{"compound": "CaTh(AsO4)(PO4)", "space_group": "#119", "method": "r2SCAN meta-GGA", "energy of formation [eV/atom]": -2.88}
{"compound": "Al5Si18C20PN4", "space_group": "#6", "system": "(010) surface plane", "method": "r2SCAN meta-GGA", "remark": "may be polar", "surface energy [J/m2]": 2.99}